Compound  Symmetry  Functional  Remark  Calculated band gap [eV]
Ho2Au5F21  P-1  HSE06  4f levels left out  4.02
MgH2P2O7  C2/c  HSE06  -  7.94
AgPF₆  R3̄m, no. 166  r²SCAN+rVV10  -  4.09
Li₃Mn₂PuSe₆  C2/m, no. 12  HSE06  -  0.00